{"formula": "FeTeS", "sg": "Pmn2₁, orthorhombic", "case": "bismuth atom occupying a tellurium lattice site, 12.5% Bi", "xc": "DFT (PBE)", "remark": "doubtful: the moment doesn't fit the electron count, so bands are partly filled on this k-mesh", "net spin moment of the cell [μB]": 0.570, "largest spin moment on one atom [μB]": 0.094}
{"formula": "MnZnPd2", "sg": "Pmmm", "case": "(110) surface, 6.7 Å film", "xc": "RPBE", "density of states within about 0.2 eV of the Fermi level [states/eV per atom]": 0.389, "spin polarisation near the Fermi level [%]": -21.01, "largest spin moment on one atom [μB]": 4.323}
{"formula": "NiPO₃", "sg": "C2/m, monoclinic", "case": "sheet, 2 layers", "xc": "PBE+U", "remark": "not the ground state", "electron affinity [eV]": 5.19}
{"formula": "Mo-Al compound MoAl₅", "sg": "P6₃22, hexagonal", "case": "(10-10) surface, 8.5 Å film", "xc": "r2SCAN+rVV10", "density of states within about 0.2 eV of the Fermi level [states/eV per atom]": 0.486}
{"formula": "titanium niobium germanide (TiNbGe₄)", "sg": "Amm2, orthorhombic", "case": "(010) surface, 5.6 Å film", "xc": "MACE-MPA-0 (machine-learned potential)", "surface energy [J/m2]": 1.66}
{"formula": "Si4Ge3C", "sg": "P-43m", "case": "Al substituting for Si, 1 in 16", "xc": "DFT (PBEsol)", "remark": "doubtful", "density of states within about 0.4 eV of the Fermi level [states/eV per atom]": 0.179}
{"formula": "gallium aluminum arsenide (GaAl₅As₆)", "sg": "C2/m, monoclinic", "case": "neutral gallium-on-aluminum antisite (site 2 of 3), 36-atom cell, from the pure elements", "xc": "DFT (r2SCAN)", "remark": "doubtful: it includes the strain energy of another functional's geometry", "formation energy [eV]": 0.69}
{"formula": "Na3I2Cl", "sg": "C2/c", "xc": "DFT (PBEsol)", "electron effective mass [m_e]": 0.30}
{"formula": "Li₃PSe₃S", "sg": "Cm, monoclinic", "xc": "DFT (r2SCAN)", "static dielectric constant": 7.3}
{"formula": "tantalum molybdenum nitride (Ta₃Mo₃N₄)", "sg": "P4mm, tetragonal", "case": "(110) surface, 4.3 Å film", "xc": "r2SCAN+rVV10", "density of states within about 0.2 eV of the Fermi level [states/eV per atom]": 0.847}
{"formula": "MoSeTe", "sg": "P21/m", "case": "sheet, 2 layers", "xc": "DFT (PBE)", "work function [eV]": 4.70}
{"formula": "magnesium cadmium zinc sulfide (MgCdZnS₃)", "sg": "C222₁, orthorhombic", "xc": "DFT (PBEsol)", "formation energy [eV/atom]": -0.94}
{"formula": "InGa₇Se₅S₃", "case": "sheet", "xc": "DFT (PBE)", "electron affinity [eV]": 4.17}
{"formula": "cadmium tin lead chloride (CdSnPbCl₆)", "sg": "P312, trigonal", "xc": "DFT (PBEsol)", "shear modulus (Hill average) [GPa]": 10.42, "Young's modulus (Hill average) [GPa]": 28.65, "highest zone-centre vibration of the computed cell [cm⁻¹]": 249.7, "energy of mixing from CdSn2Cl6 and CdPb2Cl6 in the P-31m structure [meV/atom]": -0.209, "Poisson's ratio (Hill average)": 0.375, "longitudinal speed of sound in a polycrystal [km/s]": 3.482}
{"formula": "strontium magnesium nitride (SrMg₂N₂)", "sg": "P-3m1, trigonal", "case": "(11-20) surface, 7.3 Å film", "xc": "DFT (PBE)", "mean distance to the nearest neighbour [Å]": 2.187, "distance between the film's outermost nuclei [Å]": 5.544, "shortest distance between two atoms [Å]": 2.075}
{"formula": "Mg2BeZn2S5", "sg": "R3m", "case": "Sb substituting for S (next to 1 Be and 3 Zn), 1 in 20", "xc": "DFT (PBEsol)", "substitution energy [eV]": 3.48}
{"formula": "ScAl2N3", "sg": "P-3m1", "case": "O substituting for N (next to 1 Al and 4 Sc), 1 in 18", "xc": "DFT (PBE)", "substitution energy [eV]": -2.17}
{"formula": "rubidium platinum palladium carbide (Rb₄PtPdC₄)", "sg": "P-3m1, trigonal", "xc": "DFT (PBEsol)", "volume [Å³/atom]": 25.8}
{"formula": "Sn₄Ge₂Se₃Te₃", "sg": "P3m1, trigonal", "xc": "DFT (r2SCAN)", "lattice constant a [Å]": 4.255, "lattice constant c [Å]": 22.10}
{"formula": "indium aluminum antimonide (InAlSb₂)", "sg": "R3m, rhombohedral", "case": "lead atom occupying an aluminum lattice site, 1 in 7", "xc": "SevenNet-0+D3(BJ) (machine-learned potential)", "substitution energy [eV]": 0.51}
{"formula": "In", "sg": "I4/mmm", "case": "Ga substituting for In, 6.25% Ga", "xc": "DFT (PBE)", "lattice constant a [Å]": 3.468, "lattice constant c [Å]": 4.450, "mean distance from the doped site to its 12 nearest neighbours [Å]": 3.326, "change in volume per atom [%]": -2.224}
{"formula": "Ga4Al2P3Sb2As", "sg": "Cm", "xc": "DFT (PBEsol)", "calculated band gap [eV]": 0.38}
{"formula": "BN (boron nitride)", "sg": "P-6m2, hexagonal", "case": "sheet, 1 layer", "xc": "HSE06@PBE", "ionization potential [eV]": 6.63}
{"formula": "delafossite LaCuO2", "sg": "R-3m", "case": "(11-20) surface, 5.7 Å film", "xc": "PET-MAD-S 1.6 (machine-learned potential)", "surface energy [J/m2]": 0.89}
{"formula": "Sr2Sc2CAs2", "sg": "P-6m2", "case": "neutral C vacancy, 28-atom cell", "xc": "DFT (PBEsol)", "density of states within about 0.4 eV of the Fermi level [states/eV per atom]": 0.500}
{"formula": "In3Ga3P2As4", "sg": "C222", "xc": "DFT (PBE)", "calculated band gap [eV]": 0.00}
{"formula": "scandium mercury gallium oxide (ScHgGaO₄)", "sg": "R3m, rhombohedral", "case": "(11-20) surface, 8.3 Å film", "xc": "DFT (PBEsol)", "mean distance to the nearest neighbour [Å]": 1.978, "distance between the film's outermost nuclei [Å]": 7.909, "shortest distance between two atoms [Å]": 1.832}
{"formula": "BaSrF₂ClI", "sg": "Pm, monoclinic", "case": "tellurium atom occupying a chlorine lattice site (9-fold site), 12.5% Te", "xc": "DFT (PBEsol)", "lattice constant a [Å]": 8.055, "lattice constant b [Å]": 4.286, "lattice constant c [Å]": 8.597, "mean distance from the doped site to its 9 nearest neighbours [Å]": 3.429, "change in volume per atom [%]": 1.534}
{"formula": "Zr₃Ge₃N₈", "sg": "R3, rhombohedral", "case": "hafnium atom occupying a zirconium lattice site, 1 in 6", "xc": "PET-OMat-S (machine-learned potential)", "substitution energy [eV]": -0.20}
{"formula": "tantalum molybdenum nitride (TaMoN)", "sg": "P4/nmm, tetragonal", "case": "fluorine atom occupying a nitrogen lattice site, 1 in 8", "xc": "DFT (PBEsol)", "remark": "doubtful: it includes the strain energy of another functional's geometry", "substitution energy [eV]": 2.12}
{"formula": "TaC", "sg": "F-43m", "case": "(110) surface, 6.8 Å film", "xc": "revPBE", "ionization potential [eV]": 4.09}
{"formula": "hcp palladium", "case": "(10-10) surface, 19.2 Å film", "xc": "revPBE", "work function [eV]": 5.02, "measured": "Pd (fcc, Fm-3m): work function 5.12 eV"}